dangling bond of As3≡Ga• type near the In$_{0.5}$Ga$_{0.5}$As(110)/Al$_{2}$O$_{3}$ interface, 1.2 Å into the In0.5Ga0.5As from interface 1, the upper (110) face of In0.5Ga0.5As against Al2O3, total charge +1, reaction: Ga-H + H in a bond of the channel → bare Ga + H2 by DFT-r2SCAN (remark: one path at one site in one model; the bonds that change differ from those named; not checked against measurements) => transition-state energy relative to an isolated neutral dangling bond, gas-phase H$_{2}$ and a hole at the valence-band maximum of In$_{0.5}$Ga$_{0.5}$As 0.63 eV, final-state energy minus the summed energies of the lone neutral dangling bond, gas-phase H$_{2}$ and a hole at the In$_{0.5}$Ga$_{0.5}$As valence band edge -0.60 eV